First-principles data

According to DFT-LDA, a 2D slab of As₂GeSTe₃ (remark: doubtful) has an E_vac − E_CBM of 4.87 eV.

Experimentally, unstrained SnTe (Fm-3m) has a band gap of 0.18 eV. At the GGA-PBEsol level, rock-salt tin monotelluride (space group Fm3̄m, #225) (under biaxial strain of +1% in the (001) plane) shows a computed band gap E_g of 0.00 eV.